Calculated properties

Within LDA, MoTiC2 [P3m1] (on the lattice of MoSiC2) is found to have a calculated band gap of 0.0 eV.
Within vdW-DF-cx, Re1 S3 Se1 W1 [P3m1] is found to have a calculated band gap of 0.0 eV.
Within HSEsol, Cd2Hg3S3Se2 [R3m] is found to have a calculated band gap of 0.5 eV.
Within PBEsol, C$_{2}$PbSi [P6$_{3}$mc] is found to have a calculated band gap of 0.8 eV.